DFT results

crystal, symmetry, case, method, result
rubidium hexafluorobromate, #148, lattice fixed to that of CsBrF₆, PBE0@PBE, calculated E_gap 6.09 eV
Ge₃SnO₈, #71, -, GLLB-SC, direction-averaged hole mass mh (harmonic mean) 1.686 m_e